Within HSE06+D3, HgGaAlSe₄ (space group #82) is found to have a calculated band gap of 2.15 eV.
Bi2S3 (space group R-3m) was studied in r2SCAN+D4, where its calculated band gap equals 1.06 eV. Experimentally, Bi2S3 (Pnma) has a band gap of 1.3 eV (direct).
Within DFT-r2SCAN, NiAs-type manganese monotelluride is found to have a calculated band gap of 0.83 eV. As measured, it has a band gap of 1.27 eV (NiAs type).
Within GW (G₀W₀@r2SCAN), wurtzite magnesium monosulfide (space group #186) is found to have a calculated band gap of 5.56 eV.
Within r2SCAN+rVV10, Hg₃GeI₂ (space group #64) is found to have a calculated band gap of 1.10 eV.
Ag2CdSnSe3S (space group Cm) was studied in DFT-HSE06, where its calculated band gap equals 0.81 eV.
Within DFT-HSE06, Ba2Ag2Te3 (space group C2/m) is found to have a calculated band gap of 1.98 eV.
Ba₂La₂O₅ (space group #64) was studied in DFT-HSE06, where its calculated band gap equals 4.63 eV.
Within DFT-HSE06, Ho₂GeCl₂ (space group #164) (remark: 4f levels left out) is found to have a calculated band gap of 0.52 eV.
ordered ZnSn₀.₅Si₀.₅N₂ (space group #31) was studied in DFT-HSE06, where its calculated band gap equals 2.56 eV.
Sc4In2O9 (space group P-3c1) was studied in r2SCANh, where its calculated band gap equals 5.33 eV.
Cd₂GeS₄ (space group #121) was studied in DFT-HSE06, where its calculated band gap equals 3.00 eV.
Ni₈Rh₃ (space group #12) was studied in DFT-r2SCAN, where its calculated band gap equals 0.00 eV.
Within DFT-r2SCAN, Cs₄PaO₅ (space group #79) is found to have a calculated band gap of 0.09 eV.
Ba₃MgTaNbO₉ (space group #156) was studied in DFT-HSE06, where its calculated band gap equals 4.52 eV.
Ti5Mo3 (space group Pmm2) was studied in r2SCAN+rVV10, where its calculated band gap equals 0.00 eV. Measurements on Ti0.625Mo0.375 (alloy, bcc, Im-3m) find a band gap of 0 eV (a metal, no gap).
Within DFT-r2SCAN, B2 HfOs is found to have a calculated band gap of 0.00 eV.
barium digermanate (space group #64) was studied in DFT-PBEsol, where its calculated band gap equals 2.07 eV.
Within r2SCAN+rVV10, inverse spinel magnesium orthostannate (space group #74) is found to have a calculated band gap of 3.44 eV.
InSnO₃ (space group #162) was studied in evGW0, where its calculated band gap equals 2.79 eV.
Within DFT-r2SCAN, CoRu (space group #51) is found to have a calculated band gap of 0.00 eV.
Na₄TeO₅ (space group #2) was studied in DFT-HSE06, where its calculated band gap equals 4.02 eV.
Ti6IrGa (space group Pm-3) was studied in DFT-r2SCAN, where its calculated band gap equals 0.00 eV.
Bi₂GeO₅ (space group #36) was studied in DFT-HSE06, where its calculated band gap equals 3.87 eV. Measurements on Bi2GeO5 (orthorhombic, Cmc21) find an optical gap of 3.35 eV (powder, nanostructure, from absorption edge near 370 nm, nanosheet microflowers, UV-vis diffuse reflectance).
CdIn₄Sb₄Se (space group #160) was studied in DFT-HSE06, where its calculated band gap equals 0.32 eV.
Within DFT-HSE06, NaBC (space group #194) is found to have a calculated band gap of 1.69 eV.
HgBeSe2 (space group I-42d) was studied in r2SCANh, where its calculated band gap equals 1.92 eV.
Within DD-r2SCANH with spin-orbit coupling, HgIn₄P₄S (space group #160) is found to have a calculated band gap of 1.19 eV.
Within DFT-r2SCAN, BaH(OH) (space group #129) is found to have a calculated band gap of 3.31 eV.
Within DFT-HSE06, thulium oxysulfide (space group #164) (remark: 4f levels left out) is found to have a calculated band gap of 4.16 eV.
Within G0W0 with spin-orbit coupling, ordered Ga₀.₅Al₀.₅Se (space group #187) is found to have a calculated band gap of 2.27 eV.
Within G0W0 with spin-orbit coupling, orthorhombic ZnGeN2 (space group Pna21) is found to have a calculated band gap of 3.45 eV. Experimentally, it has a band gap of 3.2 eV.